Formula	Space group	Functional	Remark	net magnetization [Bohr magnetons per atom]
Ni2O3	Ia-3	r²SCAN+U	-	0.40
Sr2Al2O5	Ima2	DFT (r2SCAN)	-	0.00
NiV5N4	P-6m2	DFT-PBE	-	0.09
LiAlSiO4	Imma	DFT (r2SCAN)	-	0.00
BaCuSi2O6	P2/m	DFT (r2SCAN)	-	0.00
CoZnAl2	P42nm	DFT (r2SCAN)	-	0.00
KCuMn2O6	Cmcm	r²SCAN+U	the magnetic order is undecided	0.40
Mn2Cl5	C2/m	r²SCAN+rVV10	-	0.00
PbCl2-type europium(II) fluoride	-	DFT (r2SCAN)	the magnetic order is undecided	2.33
BaSmIr	Pbcm	DFT-PBEsol	4f moments left out	0.00
cubic rubidium lead bromide	-	DFT (r2SCAN)	-	0.00
NaBaSb	P-62m	BEEF-vdW	-	0.00
Ta2NbO6	Immm	DFT (r2SCAN)	-	0.00
EuTa2O6	P-31m	DFT-PBE	-	0.78
Tl2CdSe2	Ibam	r²SCAN+rVV10	-	0.00
HfCo3Si2	P6/mmm	DFT-PBE	-	0.00